crystal; symmetry; method; result
tetragonal Ge₃C; #115; GFN1-xTB (tight binding); "VRH shear modulus G 46.73 GPa; E_Hill 120.5 GPa; single-crystal elastic constant C11 163.9 GPa; single-crystal elastic constant C12 56.77 GPa; single-crystal elastic constant C13 66.73 GPa; single-crystal elastic constant C33 152.2 GPa"
tetragonal Au₅Ag₃; #139; SevenNet-l3i5 (machine-learned potential); "VRH shear modulus G 16.05 GPa; E_Hill 46.10 GPa; single-crystal elastic constant C11 142.2 GPa; single-crystal elastic constant C12 105.2 GPa; single-crystal elastic constant C13 110.7 GPa; single-crystal elastic constant C33 139.1 GPa"
HfFeCoNi; Pmm2; MACE-MPA-0 (machine-learned potential); "VRH shear modulus G 44.59 GPa; E_Hill 121.7 GPa; Poisson's ratio (Hill) 0.365"
hexagonal In₂MgSbP; #186; MACE-MPA-0 (machine-learned potential); "VRH shear modulus G 14.58 GPa; E_Hill 39.40 GPa; single-crystal elastic constant C11 60.64 GPa; single-crystal elastic constant C12 30.03 GPa; single-crystal elastic constant C13 37.02 GPa; single-crystal elastic constant C33 73.03 GPa"
zinc-blende Si₀.₅Ge₀.₅; #216; PET-OMAD-S (machine-learned potential); "VRH shear modulus G 46.44 GPa; E_Hill 115.9 GPa; single-crystal elastic constant C11 120.8 GPa; single-crystal elastic constant C12 54.38 GPa; single-crystal elastic constant C44 58.12 GPa"
L10 NiPt; P4/mmm; EAM (force field); "VRH shear modulus G 57.15 GPa; E_Hill 157.5 GPa; single-crystal elastic constant C11 301.0 GPa; single-crystal elastic constant C12 155.1 GPa; single-crystal elastic constant C13 195.6 GPa; single-crystal elastic constant C33 239.7 GPa"
trigonal PbBrI; #156; DFT (LDA); "VRH shear modulus G 8.98 GPa; E_Hill 23.43 GPa; single-crystal elastic constant C11 36.05 GPa; single-crystal elastic constant C12 12.76 GPa; single-crystal elastic constant C13 14.68 GPa"
monoclinic NbTiHf₂O₈; #8; CHGNet 0.3.0 (machine-learned potential); "VRH shear modulus G 27.42 GPa; E_Hill 76.96 GPa; Poisson's ratio (Hill) 0.404; longitudinal acoustic velocity (polycrystalline average) 5.239 km/s; vt (polycrystal) 2.107 km/s; elastic Debye temperature θD 294.7 K"